DFT results

According to ωB97X-D3(BJ), gaseous GeCl4(py) (name: tetrachloro(pyridine)germanium) has a shortest Ge-Cl distance (center to ligand) of 2.142 Å, a longest Ge-Cl distance (center to ligand) of 2.173 Å, a Ge-N distance of 2.378 Å, a smallest Cl-Ge-Cl angle of 97 degrees, a largest Cl-Ge-Cl angle of 120 degrees and a smallest Cl-Ge-N angle of 81 degrees. At the CCSD(T)//ωB97X-D3(BJ) level, the gas-phase dissociative electron attachment e⁻ + Ni(CNMe) → Ni⁻ + CNMe (CNMe: methyl isocyanide) (remark: not checked against measurements; some of this molecule's thresholds have a large triples correction) shows a thermochemical threshold energy at 0 K of 0.82 eV. At the LAK ΔSCF on r²SCAN geometries level, a Zn atom (neighbours O at 1.88 and 1.98 Å; H at 1.69 Å; nearest metal In at 2.66 Å; 1.69 Å from the defect) at an O vacancy holding one H (charge -1; as H on metal; the missing O was bonded to 2 In and 1 Zn; nearest metals Zn at 1.8 Å, In at 2.3 Å, In at 2.3 Å, Ga at 3.2 Å and Ga at 3.7 Å) in underdense amorphous InGaZnO4 of density 4.75 g/cm³ (remark: not checked against measurements; a learned potential made the glass; metals trap two of the electrons, and in HSE06 such forms are almost never as stable as charge +1; without the cell's charged background, about 0.2 eV higher per unit of positive charge) shows a core-level Zn 2p binding-energy shift (relative to its element's mean in the defect-free film) of 0.27 eV. At the optB88-vdW//r²SCAN+rVV10 level, the reaction Mo(CO)6 → Mo(CO)5* + CO at a full inhibitor layer of methanethiol (bound by MeSH + OH* → CH3S* + H2O; 4.5 per nm²) on amorphous Al2O3 with 7.2 OH per nm² (1.11 nm² cell) (remark: not checked against measurements; one patch of a glass that a learned potential made; the slab has a lower form) shows a reaction energy (from the separated reactants to the adsorbed products) of 1.03 eV and a reaction energy (from the separated reactants to the separated products) of 1.27 eV. At the LC-ωPBE-D3(BJ)/SMD//B3LYP-D4 with no outer waters level, the aqueous conversion of [Pb(H3SiO4)(H2O)3]⁺ (distorted seesaw, singlet, ligand bound by 1 O, protonated at O ×3) to [Pb(H3SiO4)(H2O)2]⁺ (trigonal pyramidal, singlet, ligand bound by 1 O, protonated at O ×3) (balanced by liquid water; ligand, in any protonation state: silicate) (remark: not checked against measurements) shows a standard Gibbs energy change at 25 °C of -6.1 kJ/mol. According to transition-state theory on rev-vdW-DF2//r²SCAN+rVV10, the reaction [C6H6N]* + HfCl4 → Cl* + [C6H6N]HfCl3 at a full inhibitor layer of aniline (bound by aniline + OH* → C6H6N* + H2O; 3.9 per nm²), less one molecule per cell, on amorphous Ta2O5 surface with an OH density of 4.7 nm⁻² (at a gas pressure of 10 Pa, in a 1.27 nm² simulation cell) (remark: not checked against measurements; in the adsorbed product the ligand only bridges to the surface; no saddle was found; one patch of a glass that a learned potential made; the product can fall back, so it assumes a further step that takes 1 s; the products lie above the transition state; the slab has a lower form; with estimated vibrations) has a log10 of the net rate per site in s⁻¹, ignoring competing reactions (150 °C) of -2.3, a log10 of the net rate per site in s⁻¹, ignoring competing reactions (250 °C) of -0.8 and a log10 of the net rate per site in s⁻¹, ignoring competing reactions (350 °C) of 0.1. At the ωB97M-V/SMD//B3LYP-D4 with 12 explicit outer waters level, the aqueous-phase deprotonation step [Ga(C6H5O7)(H2O)3] → [Ga(C6H5O7)(OH)(H2O)2]⁻ + H⁺ (ligand, in any protonation state: citrate) (remark: this method missed its lab check; the method's mean absolute error on like measurements is 1.6 log units) shows a pKa at 25 °C of 3.3 and a standard Gibbs energy of reaction at 25 °C of 18.9 kJ/mol. At the rev-vdW-DF2//r²SCAN+rVV10 level, the reaction SiH2Cl2(g) → SiHCl2* + H* (dissociative adsorption) at the two atoms of one dimer (bare Si and bare Si) on clean Si(001)-2×1 at an in-plane strain of −1.5% (surface cell area 2.29 nm²) (remark: r2SCAN+rVV10 missed its lab check on barriers) shows an activation barrier (from the adsorbed state) of 0.32 eV, a transition-state energy (relative to the separated reactants) of -0.14 eV, a reverse barrier of 2.01 eV and an overall barrier (largest rise from any state to a later one) of 0.32 eV. At the r2SCAN level, the asymmetric 81° grain boundary (-5 -3 -2)/(1 -3 6) in MnP-type RhSi shows an excess volume per area of 0.18 Å, a shortest Si-Si distance of 2.41 Å, a shortest Si-Rh distance of 2.27 Å and a shortest Rh-Rh distance of 2.72 Å. According to LC-ωPBE-D3(BJ)/SMD//B3LYP-D4, the aqueous cleavage of the Sn-O bond of Sn(OH)3-OGa(OH)2(H2O) (a cluster model of an oxide of In, Ga, Zn or Sn, such as IGZO or ITO) by HCl (3 further explicit waters, etchant at 1 mol/L, its parts already together, an alternative to the lowest path found, a path on which the metal first binds the new group) (remark: this method missed its lab check; the metal has fewer neighbors than in many solids, so may react far more easily than its film; the metal may hold too few waters; ωB97M-V's barriers on metals are below measured ones; forms with a further bridge, which can be much lower, were left out) has a Gibbs energy barrier at 25 °C (largest rise from the reactants or any minimum reached first) of 48.8 kJ/mol. At the rev-vdW-DF2 level, O atom transfer from adsorbed MoOBr2 to the Si-terminated Mo5Si3(110) surface, leaving MoBr2* (remark: this method puts whole depositions too far uphill) shows a reaction energy (each species adsorbed separately) of -0.73 eV. According to HISS, the F-for-O substitution in amorphous Ga-Zn oxide with 1 Ga to every 1 Zn (O site originally coordinated by Ga (1.89 Å) and three Zn (1.94, 1.97 and 2.05 Å)) (remark: a learned potential made the glass; not checked against measurements; one site in one model; includes a lasting rearrangement of the glass) has a reaction energy of filling the O vacancy (negative if favourable) (from ½F2, charge 0 when empty and +1 when filled, Fermi level at the conduction band minimum) of -3.54 eV and a reaction energy of filling the O vacancy (negative if favourable) (from ½F2, charge +2 when empty and +1 when filled, Fermi level at the conduction band minimum) of -6.24 eV.